Simulation summary

SnSi₉ (tin silicide) in I4̄, tetragonal | GFN1-xTB (tight binding) | C13 65.09 GPa | C33 128.8 GPa | C44 53.99 GPa | Voigt-Reuss-Hill Poisson ratio ν_VRH 0.284 | empirically predicted hardness H_V 6.560 GPa | v_L (polycrystal) 7.275 km/s
ReNi₅ intermetallic in P6̄2m, hexagonal | HSE06 hybrid DFT | near-Fermi-level density of states (DOS, window half-width ≈ 0.2 eV) 0.694 states/eV per atom
In₂AsSb in P4̄m2, tetragonal | DFT (PBEsol) | isotropic shear modulus μ (Hill approximation) 22.60 GPa | isotropic Young's modulus in the Voigt–Reuss–Hill (VRH) scheme 58.64 GPa | C11 83.02 GPa | C12 23.78 GPa | C13 38.07 GPa | C33 67.80 GPa
IrIn₂ intermetallic in C2/m, monoclinic, under biaxial strain of +3% in the (001) plane | HSE06 hybrid DFT | theoretical E_gap 0.00 eV